Ba3Al2Bi4 in C2/c | HSE | calculated least direct gap: 0.80 eV | density: 6.27 g/cm³ | energy above competing phases: 19 meV/atom
Ra3(PO4)2 in R-3m | r²SCAN | density: 6.99 g/cm³ | energy above competing phases: -153 meV/atom | cohesive energy: 5.66 eV/atom
Ti3Se4 in P63/m | GGA-PBEsol | density: 5.25 g/cm³ | energy above competing phases: -36 meV/atom | states at Fermi level: 0.29 per eV per atom
Zn3Al in Pm-3m | r²SCAN | net magnetic moment: 0.00 μB/atom
TiGeO4(110) surface in P2/c | r²SCAN | surface energy: 1.15 J/m2
Be3Ti4N6 in R3m | anisotropic Eliashberg theory in r2SCAN | superconducting temperature by anisotropic Eliashberg theory in r2SCAN: 5.2 K
YAlS3(100) surface in Pnma | r2SCAN+rVV10 | surface energy: 0.87 J/m2
Fe2IrAg4Au5 in P4/mmm | r²SCAN | bulk modulus: 143 GPa
CdZn3BiSb7 in P21 | HSE | calculated band gap: 1.02 eV
Al4GeAs3(100) surface in P-43m | r²SCAN | surface energy: 0.81 J/m2
LiCaZn12 in Fm-3c, spin-orbit: if heavy | r²SCAN | resistivity at 300 K of a square wire 8 nm wide in r2SCAN, with any correction for spin-orbit coupling: 62.1 μΩ cm
IrPt3Cu2Au2As in Amm2 | r2SCAN+rVV10 | calculated band gap: 0.00 eV